cotunnite-type SnCl2 by r2SCAN => cohesive energy 3.07 eV per atom [measured: cohesive energy 217 kcal/mol (298 K)]
Ba(IO3)2·H2O in C2/c by r2SCAN => cohesive energy 3.55 eV per atom
ferroelectric NaNO2 by r2SCAN => cohesive energy 3.82 eV per atom
AuSe in C2/m by r2SCAN => cohesive energy 3.09 eV per atom
Pb4Ga4GeS12 in P-421c by r²SCAN+rVV10 => cohesive energy 3.86 eV per atom
KAg2SbS3 in P-1 by r²SCAN+rVV10 => cohesive energy 3.30 eV per atom
NaV2O4 in C2/c by r²SCAN+rVV10 => cohesive energy 5.75 eV per atom
CsGdZnTe3 in Cmcm by r2SCAN => cohesive energy 3.47 eV per atom
VCo3 in P63/mmc by r²SCAN+rVV10 => cohesive energy 5.03 eV per atom
scheelite LiLuF4 by r2SCAN => cohesive energy 5.58 eV per atom
Rb2CuVS4 in Fddd by r²SCAN+rVV10 => cohesive energy 4.09 eV per atom
GdScS3 in Pnma by r²SCAN+rVV10 => cohesive energy 5.86 eV per atom
β-K2CrO4 by r2SCAN => cohesive energy 4.51 eV per atom
A15 Mo3Si by r²SCAN+rVV10 => cohesive energy 6.04 eV per atom
A15 V3Si in Pm-3n by r2SCAN => cohesive energy 5.16 eV per atom
jacobsite (MnFe2O4), geometry optimized at the r²SCAN+U level by RPA => cohesive energy 4.78 eV per atom
calcite-type FeBO3 in R-3c by r2SCAN => cohesive energy 5.99 eV per atom
Eu3In2P4 in Pnnm by r2SCAN => cohesive energy 3.81 eV per atom
K2Hg(CN)4 in Fd-3m by r2SCAN => cohesive energy 4.71 eV per atom
spinel HgIn2S4 by r2SCAN => cohesive energy 3.08 eV per atom
C11b Hf2Cu by r²SCAN+rVV10 => cohesive energy 5.99 eV per atom
AlBr3 in P21/c by r2SCAN => cohesive energy 3.15 eV per atom [measured: cohesive energy 2.95 eV per atom (heats of formation)]
C15 ScIr2 by r²SCAN+rVV10 => cohesive energy 7.25 eV per atom
C14 HfAl2 in P63/mmc by r2SCAN => cohesive energy 5.03 eV per atom